Q: What does LDA give for hexagonal TmAgGe (space group P-62m) (biaxially strained by -1.5% in the (0001) plane)?
A: The ε_⊥ (normal to the (0001) plane) is 1.483 %.

Q: What does LDA give for rhombohedral zinc silicon nitride (ZnSiN2) (space group R-3m) (under +3.6% shear between [0001] and [11-20])?
A: The calculated electronic band gap is 2.08 eV.

Q: What does GW (G₀W₀@PBE) give for trigonal ordered In0.5Ga0.5P (space group P3m1) (uniaxial strain ε = +1% along [0001])?
A: The calculated electronic band gap is 1.26 eV.
When unstrained In0.5Ga0.5P (alloy) is measured, the band gap is 1.99 eV (13 K, direct).

Task: estimate the GGA-PBEsol result for rhombohedral InGa2AlO6 (space group R3) (biaxially strained by -1.5% in the (0001) plane).
Answer: ε_⊥ (normal to the (0001) plane) 1.172 %